Simulation summary

1. Cs4AgAuBi2 (C2/m, No. 12): r2SCAN meta-GGA mixing energy relative to Cs2AuBi and Cs2AgBi in the Cmcm structure 2.126 meV atom⁻¹